Calculated properties

formula	space group	case	theory	remark	result
Ni3Si	Pm-3m, no. 221	interstitial Ar diffusion, in its equilibrium configuration Ar kicks out a host Si atom and occupies its site	r2SCAN	not checked against measurements; the lowest interstitial has a host atom off its site, which may take a high barrier to reach; in the undisturbed crystal it would dissolve less, bind to vacancies more strongly and perhaps move faster; the small cell strains the interstitial, raising its energy; the small cell strains the saddle, raising its energy; reaching this path from the most stable site may cost more	Em (3D diffusion, without ZPE) 0.72 eV; ZPE-corrected migration barrier for 3D diffusion 0.71 eV
Mo3Al	Pm-3n, no. 223	interstitial Ar diffusion	r2SCAN	not checked against measurements	Em (3D diffusion, without ZPE) 0.37 eV; ZPE-corrected migration barrier for 3D diffusion 0.36 eV
NbN	P-6m2, no. 187	interstitial F diffusion	r2SCAN	not checked against measurements	Em (3D diffusion, without ZPE) 4.41 eV; ZPE-corrected migration barrier for 3D diffusion 4.37 eV
Mo2C	Pbcn, no. 60	interstitial Cl diffusion	r2SCAN+rVV10 on rescaled r2SCAN geometries	not checked against measurements; the lowest interstitial has a host atom off its site, which may take a high barrier to reach; in the undisturbed crystal it would dissolve less, bind to vacancies more strongly and perhaps move faster; the small cell strains the saddle, raising its energy; reaching this path from the most stable site may cost more	Em (3D diffusion, without ZPE) 2.41 eV; Em for 3D diffusion (incl. r2SCAN ZPE) 2.42 eV
Co	Fm-3m, no. 225	interstitial Br diffusion, FM host, route where Br knocks an Co atom out of its site and takes its place	r2SCAN on rescaled RPBE geometries	not checked against measurements; the small cell strains the interstitial, raising its energy; the small cell strains the saddle, raising its energy; this functional tends to overestimate metals' moments	Em (3D diffusion, without ZPE) 0.62 eV; ZPE-corrected 3D migration barrier (ZPE from RPBE) 0.62 eV
TiAl3	I4/mmm, no. 139	interstitial P diffusion, P kicks out Al and takes its lattice site en route	RPBE on rescaled r2SCAN geometries	not checked against measurements	Em (3D diffusion, without ZPE) 1.20 eV; Em for 3D diffusion (incl. r2SCAN ZPE) 1.18 eV
ZrSi2	Cmcm, no. 63	interstitial Ar diffusion, in its equilibrium configuration Ar kicks out a host Si atom and occupies its site	r2SCAN	not checked against measurements; the small cell strains the saddle, raising its energy; reaching this path from the most stable site may cost more	Em (3D diffusion, without ZPE) 3.75 eV; ZPE-corrected migration barrier for 3D diffusion 3.74 eV